DFT results

DFT-HSE06 predicts that Cl$_4$Cu$_2$Zn (I$\bar{4}$2m) has a lattice constant a of 5.513 Å, a lattice constant c of 10.59 Å, a density of 3.448 g/cm³, a mean distance to the nearest neighbour of 2.309 Å and a shortest distance between two atoms of 2.290 Å.